Crystal & Symmetry & Case & Theory & Remark & Result \\
\hline
Cd$_{2}$In$_{3}$AlO$_{8}$ & R$\bar{3}$m & Ge substitutional on In (GeIn), 1 out of 6 & DFT (r2SCAN) & - & computed widest gap near the Fermi level 1.523 eV; computed gap between filled and empty levels 0.000 eV \\
Al$_{2}$BAs$_{3}$ & Imm2 & (100)-oriented surface, 11.2 Å thick film & HISS+SOC & - & ionization potential 5.88 eV \\
HfZrSn & Pnma & - & optB88-vdW & doubtful: it includes the strain energy of another functional's geometry & formation energy -0.32 eV/atom \\
CrIr5 & P4/mmm & (110) surface, 7.6 Å film & r2SCAN+rVV10 & - & magnetic moment 0.33 μB/atom \\
GaAl$_{2}$As$_{3}$ & Pmn2$_{1}$ & (100)-oriented surface, 12.1 Å thick film & HISS & doubtful: it includes the strain energy of another functional's geometry & surface energy 0.86 J/m2 \\
TiW$_{7}$ & Im$\bar{3}$m & Zr substitutional on Ti (ZrTi), 1 out of 4 & DFT (PBEsol) & - & substitution energy 0.78 eV \\
PdSeO$_{3}$ & C2/m & 2D form, 3L & MS0 & - & electron affinity 4.25 eV \\
La$_{3}$CoGaS$_{7}$ & P6$_{3}$ & neutral vacancy on the S sublattice (VS) (site 3 of 3), relative to the pure elements, supercell of 24 atoms & hybrid DFT (HSE06) & - & formation energy 2.99 eV \\